DFT results

formula & symmetry & functional & result \\
\hline
ZrLa$_2$MgO$_6$ & #148 & r2SCAN+rVV10 & hole effective mass (harmonic mean over directions) 1.135 m₀ \\
SrSbAsO6 & P312 & DFT-PBEsol & median energy of optical excitations 9.425 eV \\